Simulation summary

HfO6Pb2Ti (Cm)
functional: DFT (PBEsol)
polycrystalline longitudinal sound velocity: 4.585 km s⁻¹
S-wave velocity of the polycrystalline material: 2.382 km s⁻¹
Debye temperature derived from elastic moduli: 329.5 K